DFT results

Calculations on the (001) face of ZnAuPd₃ (C2/c) (t_film = 6.8 Å) with r2SCAN yield a calculated band gap Eg of 0.0 eV.
Calculations on NiLiF₃ (R3̄) with WC yield a maximum local spin moment of 1.614 μB.
Calculations on a La dopant on a Sr site (next to 4 In and 3 Sn) in SnInSr₂ (P2₁/m) (substituted fraction x = 1/16) with HSE12s yield a density of states within about 0.4 eV of the Fermi energy of 0.432 states/eV per atom.
With PBEsol, we obtain for an Au dopant on a Ru site in RuLa₃ (Pnma) (substituted fraction x = 1/8) a density of states within about 0.4 eV of the Fermi energy of 1.155 states/eV per atom.
Calculations on a neutral vacant N site (next to 3 Hf, 1 Nb and 2 Ti) in NbTiHf₂N₄ (I4̄m2) (32-atom supercell) with r2SCAN yield a density of states within about 0.4 eV of the Fermi energy of 0.410 states/eV per atom.
With r2SCAN, we obtain for PtZr₂Si₂ (Immm) a density of states within about 0.4 eV of the Fermi energy of 0.509 states/eV per atom.
Calculations on Sn₃MoVTe₁₀ (Cm) with r2SCAN (remark: doubtful: the cell and its end members may not have kept one structure) yield an energy of mixing ΔE_mix (reference states: V₂Sn₃Te₁₀ and Mo₂Sn₃Te₁₀, both in space group C2/m) of -11.03 meV atom⁻¹.
Calculations on Rh₂P₂SeS (P2₁) with PBEsol+DMFT yield a largest long-lived d-shell local moment in the paramagnetic state of 0.042 μB and a maximum instantaneous local moment of a d shell of 1.177 μB.